Calculated properties

EAM (force field) run on tantalum (Ta) (space group Im-3m) finished: ΔE (vs. P42/mnm phase) = -76.28 meV atom⁻¹
DFT-PBEsol run on B4 magnesium oxide finished: ΔE (vs. P42/mnm phase) = -26.42 meV atom⁻¹